{"formula": "o-hafnium oxide", "sg": "Pca21, No. 29", "case": "O self-interstitial, total magnetic moment 0 μB for q = +2 and 1 μB for q = +1, metastable configuration at q = +2", "xc": "r2SCAN", "remark": "one charge is never the lowest (negative U); one vibration describes it poorly; one charge would lose its carrier to a band; from an extrapolated curve; such barriers missed their lab check, and real ones can be far lower", "classical hole-capture energy barrier from the crossing of the configuration-coordinate curves, initial charge +1 [eV]": 0.69}
{"formula": "zinc-blende SiGe", "case": "Si-site vacancy paired with B replacing Si, atomically ordered alloy, net magnetization 2 μB/cell (q = -1), 1 μB/cell (q = -2)", "xc": "DD-r2SCAN", "remark": "the spin is unsure; the pair isn't bound at some charges; from an extrapolated curve; such barriers missed their lab check, and real ones can be far lower", "classical barrier for electron capture at charge state -1 (configuration-coordinate diagram) [eV]": 0.09}
{"formula": "monoclinic ZrO2", "sg": "P21/c", "case": "Y on Zr's site, net spin 2 μB at charge +1 and 1 μB at charge 0, in a metastable form at charge 0", "xc": "HSE06", "remark": "the same atoms are lower as another defect; the host also self-traps holes; from an extrapolated curve; such barriers missed their lab check, and real ones can be far lower", "classical hole-capture energy barrier from the crossing of the configuration-coordinate curves, initial charge 0 [eV]": 0.11, "non-radiative hole-capture barrier by Marcus theory, starting from charge state 0 [eV]": 0.12}
{"formula": "beta-Ga2O3", "sg": "C2/m", "case": "Mo on Ga's site, on the Ga site with 4 O neighbours at a mean 1.84 Å, net spin 0 μB at charge +3 and 1 μB at charge +2, in a metastable form at charge +2", "xc": "r2SCAN", "remark": "from an extrapolated curve; such barriers missed their lab check, and real ones can be far lower", "classical barrier for electron capture at charge state +3 (configuration-coordinate diagram) [eV]": 0.18}
{"formula": "wurtzite zinc oxide", "case": "As replacing O, N↑ − N↓ equivalent to 0 μB at q = +3 and 1 μB at q = +2", "xc": "r2SCAN", "remark": "it has rearranged away from the named sites; the same atoms are lower as another defect; a lower electronic state was found; one charge is never the lowest (negative U); one vibration describes it poorly; from an extrapolated curve; such barriers missed their lab check, and real ones can be far lower", "classical barrier for electron capture at charge state +3 (configuration-coordinate diagram) [eV]": 0.23, "ΔEb for e⁻ capture (Marcus), initial charge state +3 [eV]": 0.03, "non-radiative hole-capture barrier by Marcus theory, starting from charge state +2 [eV]": 0.27}
{"formula": "hexagonal lanthanum oxide", "case": "Ni replacing La, total magnetic moment 2 μB for q = -1 and 1 μB for q = -2, metastable configuration at q = -1", "xc": "DD-r2SCAN", "remark": "it has rearranged away from the named sites; the host also self-traps holes; from an extrapolated curve; such barriers missed their lab check, and real ones can be far lower", "classical hole-capture energy barrier from the crossing of the configuration-coordinate curves, initial charge -2 [eV]": 1.99}
{"formula": "bixbyite indium oxide", "case": "Co replacing In, In site, CN = 6 (O), d_avg = 2.18 Å, M = 4 μB (q = 0), 3 μB (q = -1)", "xc": "HSE06", "remark": "the carrier changes its orbital on the way; a real capture probably passes through an excited state; such barriers missed their lab check, and real ones can be far lower", "classical barrier for electron capture at charge state 0 (configuration-coordinate diagram) [eV]": 0.03, "ΔEb for e⁻ capture (Marcus), initial charge state 0 [eV]": 0.03}
{"formula": "diamond-cubic Ge", "sg": "Fd-3m", "case": "Ga on Ge's site next to S on Ge's site, net spin 1 μB at charge 0 and 0 μB at charge -1", "xc": "DD-r2SCAN", "remark": "it has rearranged away from the named sites; one vibration describes it poorly; such barriers missed their lab check, and real ones can be far lower", "classical barrier for electron capture at charge state 0 (configuration-coordinate diagram) [eV]": 0.08}
{"formula": "wurtzite gallium nitride", "sg": "P63mc, No. 186", "case": "interstitial H atom paired with Sn replacing Ga, total magnetic moment 0 μB for q = +2 and 1 μB for q = +1, metastable configuration at q = +2", "xc": "HISS", "remark": "one charge is never the lowest (negative U); the pair isn't bound at some charges; one vibration describes it poorly; such barriers missed their lab check, and real ones can be far lower", "classical hole-capture energy barrier from the crossing of the configuration-coordinate curves, initial charge +1 [eV]": 1.23}
{"formula": "rutile GeO2", "sg": "P42/mnm", "case": "Nb on Ge's site, net spin 0 μB at charge +1 and 1 μB at charge 0", "xc": "HSE06", "remark": "such barriers missed their lab check, and real ones can be far lower", "classical barrier for electron capture at charge state +1 (configuration-coordinate diagram) [eV]": 0.00, "ΔEb for e⁻ capture (Marcus), initial charge state +1 [eV]": 0.00, "classical hole-capture energy barrier from the crossing of the configuration-coordinate curves, initial charge 0 [eV]": 1.36, "non-radiative hole-capture barrier by Marcus theory, starting from charge state 0 [eV]": 1.32}
{"formula": "wurtzite AlN", "sg": "P63mc", "case": "Pt on Al's site, net spin 1 μB at charge -2 and 0 μB at charge -3", "xc": "r2SCAN", "remark": "such barriers missed their lab check, and real ones can be far lower", "classical barrier for electron capture at charge state -2 (configuration-coordinate diagram) [eV]": 0.03, "ΔEb for e⁻ capture (Marcus), initial charge state -2 [eV]": 0.02, "non-radiative hole-capture barrier by Marcus theory, starting from charge state -3 [eV]": 2.19}
{"formula": "3C-gallium phosphide", "case": "Cl replacing P, N↑ − N↓ equivalent to 1 μB at q = +1 and 0 μB at q = 0", "xc": "HISS", "remark": "one charge is never the lowest (negative U); one vibration describes it poorly; from an extrapolated curve; such barriers missed their lab check, and real ones can be far lower", "classical hole-capture energy barrier from the crossing of the configuration-coordinate curves, initial charge 0 [eV]": 0.02}
{"formula": "α-alumina", "sg": "R-3c, No. 167", "case": "Hg replacing Al, N↑ − N↓ equivalent to 1 μB at q = -2 and 0 μB at q = -3", "xc": "DD-r2SCAN", "remark": "such barriers missed their lab check, and real ones can be far lower", "classical barrier for electron capture at charge state -2 (configuration-coordinate diagram) [eV]": 0.00, "ΔEb for e⁻ capture (Marcus), initial charge state -2 [eV]": 0.00}
{"formula": "wurtzite beryllium oxide", "case": "interstitial H atom, total magnetic moment 0 μB for q = +1 and 1 μB for q = 0, metastable configuration at q = +1", "xc": "DD-r2SCAN", "remark": "one charge is never the lowest (negative U); one vibration describes it poorly; the carrier changes its orbital on the way; from an extrapolated curve; such barriers missed their lab check, and real ones can be far lower", "classical barrier for electron capture at charge state +1 (configuration-coordinate diagram) [eV]": 0.01}
{"formula": "diamond cubic Si", "sg": "Fd-3m", "case": "Bi on Si's site next to Bi on Si's site, net spin 1 μB at charge +1 and 0 μB at charge 0", "xc": "HISS", "remark": "one charge is never the lowest (negative U); it has rearranged away from the named sites; the pair isn't bound at some charges; one vibration describes it poorly; from an extrapolated curve; such barriers missed their lab check, and real ones can be far lower", "classical barrier for electron capture at charge state +1 (configuration-coordinate diagram) [eV]": 0.00, "ΔEb for e⁻ capture (Marcus), initial charge state +1 [eV]": 0.00, "non-radiative hole-capture barrier by Marcus theory, starting from charge state 0 [eV]": 0.32}
{"formula": "C (carbon)", "sg": "Fd-3m, No. 227", "case": "Be-vacancy complex, N↑ − N↓ equivalent to 2 μB at q = -2 and 1 μB at q = -3", "xc": "HISS", "remark": "an unsure charge correction; from an extrapolated curve; such barriers missed their lab check, and real ones can be far lower", "classical barrier for electron capture at charge state -2 (configuration-coordinate diagram) [eV]": 0.25}
{"formula": "4H-silicon carbide", "case": "C self-interstitial paired with Cl replacing C, at the h site of C, total magnetic moment 1 μ_B for q = 0 and 0 μ_B for q = -1", "xc": "HISS", "remark": "it has rearranged away from the named sites; such barriers missed their lab check, and real ones can be far lower", "classical barrier for electron capture at charge state 0 (configuration-coordinate diagram) [eV]": 0.01, "ΔEb for e⁻ capture (Marcus), initial charge state 0 [eV]": 0.01}
{"formula": "zircon-type hafnium silicate", "case": "Bi replacing Hf, N↑ − N↓ equivalent to 1 μB at q = 0 and 0 μB at q = -1", "xc": "r2SCAN", "remark": "such barriers missed their lab check, and real ones can be far lower", "classical hole-capture energy barrier from the crossing of the configuration-coordinate curves, initial charge -1 [eV]": 0.15, "non-radiative hole-capture barrier by Marcus theory, starting from charge state -1 [eV]": 0.10}
{"formula": "anatase (titanium dioxide)", "case": "Cr replacing Ti, N↑ − N↓ equivalent to 1 μB at q = +3 and 2 μB at q = +2", "xc": "HISS", "remark": "the same atoms are lower as another defect; the spin is unsure; from an extrapolated curve; such barriers missed their lab check, and real ones can be far lower", "classical barrier for electron capture at charge state +3 (configuration-coordinate diagram) [eV]": 1.62}
{"formula": "HfZrO4 (HZO)", "sg": "Pc, No. 7", "case": "Sb replacing Hf, total magnetic moment 1 μB for q = -2 and 0 μB for q = -3, metastable configuration at q = -2", "xc": "HSE06", "remark": "one charge is never the lowest (negative U); the same atoms are lower as another defect; such barriers missed their lab check, and real ones can be far lower", "classical barrier for electron capture at charge state -2 (configuration-coordinate diagram) [eV]": 0.00, "ΔEb for e⁻ capture (Marcus), initial charge state -2 [eV]": 0.00}
{"formula": "alpha-quartz SiO2", "sg": "P3221", "case": "S on O's site next to Zr on Si's site, net spin 1 μB at charge +3 and 0 μB at charge +2, in a metastable form at charge +3", "xc": "DD-r2SCAN", "remark": "it has rearranged away from the named sites; an unsure charge correction; such barriers missed their lab check, and real ones can be far lower", "classical hole-capture energy barrier from the crossing of the configuration-coordinate curves, initial charge +2 [eV]": 0.01, "non-radiative hole-capture barrier by Marcus theory, starting from charge state +2 [eV]": 0.00}
{"formula": "beta-Si3N4", "sg": "P63/m", "case": "Al on Si's site next to Si on N's site, on the N site with 3 Si neighbours at a mean 1.73 Å, net spin 0 μB at charge +2 and 1 μB at charge +1", "xc": "r2SCAN", "remark": "it has rearranged away from the named sites; one charge is never the lowest (negative U); from an extrapolated curve; such barriers missed their lab check, and real ones can be far lower", "classical barrier for electron capture at charge state +2 (configuration-coordinate diagram) [eV]": 2.48}
{"formula": "MgO", "sg": "Fm-3m", "case": "Ti on Mg's site, net spin 0 μB at charge +2 and 1 μB at charge +1", "xc": "r2SCAN", "remark": "the carrier changes its orbital on the way; from an extrapolated curve; such barriers missed their lab check, and real ones can be far lower", "classical barrier for electron capture at charge state +2 (configuration-coordinate diagram) [eV]": 0.72}
{"formula": "bixbyite yttrium oxide", "case": "Sb replacing Y, Y site, CN = 6 (O), d_avg = 2.28 Å, M = 1 μB (q = +1), 0 μB (q = 0)", "xc": "r2SCAN", "remark": "one charge is never the lowest (negative U); such barriers missed their lab check, and real ones can be far lower", "classical barrier for electron capture at charge state +1 (configuration-coordinate diagram) [eV]": 0.51, "ΔEb for e⁻ capture (Marcus), initial charge state +1 [eV]": 0.39}